According to MS-B86bl, the neutral point defect Ba_i in Ba2TiNbO6 in Fm-3m, cubic (30-atom simulation cell) has a D(E) averaged from about 0.4 eV below to about 0.4 eV above EF of 0.238 states/eV per atom.
At the r2SCAN+SOC level, Hf2Ti3Rh in R-3m, rhombohedral shows a D(E) averaged from about 0.4 eV below to about 0.4 eV above EF of 1.191 states/eV per atom.
According to AM05, Hf3Si2 in P4/mbm has a D(E) averaged from about 0.4 eV below to about 0.4 eV above EF of 0.666 states/eV per atom.
According to mTASK, Y5Ru4Ga in P4/mmm, tetragonal has a D(E) averaged from about 0.4 eV below to about 0.4 eV above EF of 0.548 states/eV per atom.
According to DFT-r2SCAN, the point defect F_C in tetragonal YC2 in I4/mmm, tetragonal (site fraction 1/16) has a D(E) averaged from about 0.4 eV below to about 0.4 eV above EF of 0.234 states/eV per atom.
According to r2SCAN+SOC, Ca2Ag3AlSn4 in C222, orthorhombic has a D(E) averaged from about 0.4 eV below to about 0.4 eV above EF of 0.208 states/eV per atom.
According to DFT-r2SCAN, NiB in Pnma has a D(E) averaged from about 0.4 eV below to about 0.4 eV above EF of 0.392 states/eV per atom, a GH of 122.8 GPa, an E_Hill of 320.6 GPa, a ν_VRH of 0.305, a longitudinal sound speed in the polycrystalline material of 7.757 km/s and a polycrystalline shear wave velocity of 4.106 km/s.
According to DFT-HSE06, Sc5SiSeS3 in Cm, monoclinic has a D(E) averaged from about 0.4 eV below to about 0.4 eV above EF of 0.348 states/eV per atom and a mixing energy relative to Sc5SiSe4 and Sc5SiS4 in the I4/m structure of 7.946 meV atom⁻¹.
According to DFT-HSE06, CaHfCu4Al2 in P-6m2, hexagonal has a D(E) averaged from about 0.4 eV below to about 0.4 eV above EF of 0.329 states/eV per atom.
According to r2SCAN+rVV10, the point defect In_Zn (site 3 of 3) in Sr2Pd4Zn5 in Fmmm, orthorhombic (site fraction 1/15) has a D(E) averaged from about 0.4 eV below to about 0.4 eV above EF of 0.351 states/eV per atom.
According to DFT (LDA), SrAgCuSi2 in I-4m2, tetragonal has a D(E) averaged from about 0.4 eV below to about 0.4 eV above EF of 0.322 states/eV per atom.
At the DFT-PBEsol level, Bi substituting for Al in Nb2AlC MAX phase in P63/mmc (1 in 8) shows a D(E) averaged from about 0.4 eV below to about 0.4 eV above EF of 0.394 states/eV per atom.